First-principles data

r²SCAN+rVV10 gives a self-trapped electron in Sr2CaP2 [Ibam] (remark: no self-trapped carrier was found) a self-trapping energy of 0.00 eV. r²SCAN with HSE06 band edges gives a F_Se center in Cu₂HgS₂Se₂Si [#42] (in the growth that favours it most) (remark: further charges may be stable) a formation energy E_f of the defect with charge +1 for a Fermi level at the top of the valence band of 0.39 eV and a formation energy E_f of the defect with charge -1 for a Fermi level at the top of the valence band of 2.99 eV. r²SCAN with HSE06 band edges gives a Hᵢ center in AlF₆Y [#225] (in the growth that favours it most) a formation energy E_f of the defect with charge +1 for a Fermi level at the top of the valence band of -3.06 eV and a formation energy E_f of the defect with charge -1 for a Fermi level at the top of the valence band of 9.51 eV. r²SCAN predicts that a (112̄1)-oriented As₂PRu₃Sc₃ surface [#189] (outermost layer 2 As, subsurface 2 Sc) has a work function of 4.16 eV. r²SCAN predicts that a Cl_O-N_O pair in monoclinic O₂Zr (remark: Cl_O–N_O(+5) may not be converged) has an ε(5+/3+) − Ev of 0.54 eV. HSE predicts that the (010) surface of InV2O6 [C2] (ending in InO2 over V, from the bulk band edges) has a conduction band minimum below the vacuum level of 4.42 eV. r²SCAN predicts that a (010)-oriented AuY₃ surface [#62] (outermost layer Y, subsurface YAu) has a Δz of surface Y (positive away from the slab center) of -0.22 Å. r²SCAN+rVV10 with HSE06 band edges gives a Se_Te center in ordered MgTe₀.₅Se₀.₅ [#8] (site 2a at 0.67 0 0.53, in the growth that favours it most) a defect formation energy with EF halfway between the VBM and CBM of 0.15 eV. r²SCAN gives a (103)-oriented AlCa₆Mg surface [#139] (outermost layer Mg, subsurface Ca and, on the other side, outermost layer Ca, subsurface Ca, Ca and Al) a mean surface excess energy per unit area of 0.65 J m-2 and an average tensile surface stress (τ11 + τ22)/2 of 0.4 N/m. HSE gives Sb [#64] a computed monolayer energy gap of 0.65 eV. HSE gives a Siᵢ center in pseudowollastonite (CaO₃Si) [#15] (remark: further charges may be stable) an ε(4+/2+) − Ev of 3.16 eV, an Ec − ε(4+/2+) of 3.38 eV, an ε(2+/0) − Ev of 4.71 eV and an Ec − ε(2+/0) of 1.83 eV. PBE0 predicts that a N_O-Y_Ge pair in alpha-quartz GeO₂ (remark: N_O–Y_Ge can rearrange into a lower defect) has an ε(0/−) − Ev of 3.85 eV and an ε(−/2−) − Ev of 4.03 eV. HSE gives a B_Si-Crᵢ pair in Si an Eb (p-type limit, EF = Ev, positive means attraction) of 0.59 eV, an Eb (EF = Ev + Eg/2, positive means attraction) of 0.51 eV, an Eb (n-type limit, EF = Ec, positive means attraction) of 0.51 eV and an Eb (neutral pair from neutral constituents, positive means attraction) of 1.65 eV. r²SCAN with HSE06 band edges gives Zr on Sc's site in ScF3 [Pm-3m] (in the growth that favours it most) a defect formation energy with EF halfway between the VBM and CBM of -2.38 eV. HSE gives YPS4 [P21/c] a computed monolayer energy gap of 3.38 eV. r²SCAN with HSE06 band edges predicts that Ba on Cs's site in CsSi(P2O7)F [P21] (in the growth that favours it most) has a formation energy E_f of the defect with charge +1 for a Fermi level at the top of the valence band of -2.44 eV, a formation energy E_f of the defect with charge -1 for a Fermi level at the top of the valence band of 7.86 eV, a formation energy E_f of the defect with charge -2 for a Fermi level at the top of the valence band of 14.57 eV and a formation energy E_f of the defect with charge -3 for a Fermi level at the top of the valence band of 19.68 eV. r²SCAN with HSE06 band edges predicts that a V_O center in novgorodovaite (Ca₂(C₂O₄)Cl₂·2H₂O) (site 4h at 0 0.19 0.5, in equilibrium with the phases into which the crystal would decompose) has a formation energy E_f of the defect with charge +2 for a Fermi level at the top of the valence band of -1.14 eV and a formation energy E_f of the defect with charge 0 for a Fermi level at the top of the valence band of 1.65 eV. r²SCAN+rVV10 with HSE06 band edges predicts that a V_P center in ordered InAs₀.₇₅P₀.₂₅ [#25] (in the growth that favours it most) has a formation energy E_f of the defect with charge +3 for a Fermi level at the top of the valence band of 1.77 eV, a formation energy E_f of the defect with charge +2 for a Fermi level at the top of the valence band of 1.95 eV, a formation energy E_f of the defect with charge +1 for a Fermi level at the top of the valence band of 1.73 eV, a formation energy E_f of the defect with charge 0 for a Fermi level at the top of the valence band of 2.30 eV, a formation energy E_f of the defect with charge -1 for a Fermi level at the top of the valence band of 2.63 eV and a formation energy E_f of the defect with charge -2 for a Fermi level at the top of the valence band of 3.96 eV. r²SCAN+rVV10 predicts that a (112̄0)-oriented As₂Ba₃P₄Sr₃ surface [#189] (outermost layer Sr, subsurface 2 Sr, from the bulk band edges) (remark: The ionisation energy lies outside the usual range, so it may be wrong) has a valence band maximum below the vacuum level of 1.95 eV. HSE predicts that the (001) surface of MoMn2P12 [C2/c] (ending in P over Mn, from the bulk band edges) has a valence band maximum below the vacuum level of 5.14 eV. PBE0 predicts that an In_Ga-Oᵢ pair in monoclinic Ga₂O₃ (remark: the host may rearrange around In_Ga–O_i(+2)) has an ε(2+/+) − Ev of 1.05 eV. r²SCAN predicts that a (110)-oriented F₄LiSb surface [#198] (outermost layer F, subsurface Li) has a computed surface band gap of 5.36 eV. r²SCAN+rVV10 gives the (010) surface of Cs3Au2Br11 [P21/c] (ending in Br over Cs, from the bulk band edges) a conduction band minimum below the vacuum level of 4.82 eV. r²SCAN gives a (001)-oriented C₂N₃Ti₈ surface [#12] (outermost layer 4 Ti, subsurface C₂N₂ and, on the other side, outermost layer N, subsurface 4 Ti) a mean surface excess energy per unit area of 2.50 J m-2 and an average tensile surface stress (τ11 + τ22)/2 of 0.7 N/m.